Q: What does PBEsol on HSE06 geometries give for the v_N–C_B center in c-BN (charge +1, spin 1/2, about C3v symmetry, nucleus: N with 1 C at 1.47 Å and 3 B at 1.58 to 1.59 Å, 1.47 Å from the atom with the most spin, mean of 3 alike)?
A: The isotropic ¹⁴N hyperfine coupling a is 1.34 MHz, the axial ¹⁴N hyperfine coupling b (A∥ = a + 2b) is 1.92 MHz, the quadrupole coupling eQVzz/h of ¹⁴N is 2.19 MHz and the net spin on the atom (in its Voronoi cell) is 0.025 electrons.

Q: What does r2SCAN on HSE06 geometries give for an Os_Al center in AlN (charge +3, spin 1, about C3v symmetry, nucleus: N with 1 Os at 1.86 Å and 3 Al at 2.00 to 2.03 Å, 1.86 Å from the atom with the most spin, mean of 3 alike) (remark: in a test radical the isotropic part was over 25% off the all-electron value)?
A: The isotropic ¹⁴N hyperfine coupling a is 3.27 MHz and the axial ¹⁴N hyperfine coupling b (A∥ = a + 2b) is -2.17 MHz.

Q: What does hybrid DFT (HSE06) give for a Re_Ga center in GaN (charge +2, spin 1, about C3v symmetry, nucleus: N with 4 Ga at 1.93 to 1.96 Å, 3.77 Å from the atom with the most spin, mean of 6 alike)?
A: The isotropic ¹⁴N hyperfine coupling a is 0.72 MHz, the axial ¹⁴N hyperfine coupling b (A∥ = a + 2b) is 0.14 MHz, the net spin on the atom (in its Voronoi cell) is 0.005 electrons and the net p spin on the atom (in its PAW sphere) is 0.003 electrons.

Q: What does hybrid DFT (HSE06) give for interstitial Ag in β-Si3N4 in P63/m (charge 0, spin 1/2, about C3h symmetry, nucleus: N with 3 Si at 1.73 to 1.74 Å, 5.98 Å from the atom with the most spin, mean of 6 alike)?
A: The isotropic ¹⁴N hyperfine coupling a is 1.17 MHz, the axial ¹⁴N hyperfine coupling b (A∥ = a + 2b) is 0.07 MHz, the quadrupole coupling eQVzz/h of ¹⁴N is -2.36 MHz, the field-gradient asymmetry η is 0.08, the net spin on the atom (in its Voronoi cell) is 0.002 electrons and the net p spin on the atom (in its PAW sphere) is 0.001 electrons.